Simulation summary

Ir (iridium)
functional: PBE
density: 22.02 g/cm³
mean distance to the nearest neighbour: 2.737 Å
lattice constant a: 3.870 Å
mean distance from the Ir site to its 12 nearest neighbours: 2.737 Å
lab value: density = 22.4 g/cm³ (fcc, 293 K), a = 3.84 Å (fcc, 298 K)